According to LAK ΔSCF on r2SCAN geometries, an O atom (neighbours Ga at 1.86 Å (which has 4 O), In at 2.12 Å (6 O), In at 2.14 Å (5 O); 2.58 Å from the defect) at interstitial H (charge -1; as H on metal; nearest metals In at 1.8 Å, In at 1.8 Å, Ga at 3.0 Å, Ga at 3.1 Å and In at 3.3 Å) in In-Ga-O in the amorphous phase (In:Ga at. ratio 2:1) (remark: not checked against measurements; a learned potential made the glass; usually not the lowest form at this charge; without the cell's charged background, about 0.2 eV higher per unit of positive charge) has a ΔE_B(O 1s) with respect to the pristine-film O average of -0.69 eV. At the r2SCAN ΔSCF level, an O atom (bonded to 2 Zr at 2.14 to 2.23 Å, 1 Hf at 2.15 Å and 1 Y at 2.27 Å; bonded to the added Y; 3.8 Å into the orthorhombic Hf0.5Zr0.5O2 from the electrode's outer plane that the polarization points towards) at Y on Hf's site (2.9 Å into the orthorhombic Hf0.5Zr0.5O2 from the electrode's outer plane that the polarization points towards) in a stack of TiN(111)/Hf₀.₅Zr₀.₅O₂ (orthorhombic)/TiN(111) + 5.6 O/nm² (remark: atoms' shifts narrowly missed their lab check; one small model of the interface; the oxide has a head-to-head domain wall; the shift's zero is unsure by a few tenths of an eV) shows an O 1s CLS referenced to the mean line 3 to 5.5 Å from the electrode in the orthorhombic Hf₀.₅Zr₀.₅O₂ without the defect of 0.02 eV.